TlLu2AsS2 in No. 164 was studied in rev-vdW-DF2, where its net magnetic moment μ equals 0.00 Bohr magnetons per atom.

Li3Cu5Hf2S8 in I-4m2 was studied in PBE, where its net magnetic moment μ equals 0.00 Bohr magnetons per atom.

Within PBE, ordered LiGaSe1.5S0.5 in No. 4 is found to have a net magnetic moment μ of 0.00 Bohr magnetons per atom.

HgMn2O4 in I41/amd was studied in r2SCAN+U, where its net magnetic moment μ equals 0.00 Bohr magnetons per atom.

Within r2SCAN+rVV10, Cs3AgI4 in No. 114 is found to have a net magnetic moment μ of 0.00 Bohr magnetons per atom.

CsAs4O6F in No. 6 was studied in rev-vdW-DF2, where its net magnetic moment μ equals 0.00 Bohr magnetons per atom.

Within r2SCAN, TlHoF4 in Cmcm (remark: 4f moments left out) is found to have a net magnetic moment μ of 0.00 Bohr magnetons per atom.

Within r2SCAN+rVV10, ordered Rb0.5Na0.5CuO2 in No. 2 is found to have a net magnetic moment μ of 0.00 Bohr magnetons per atom.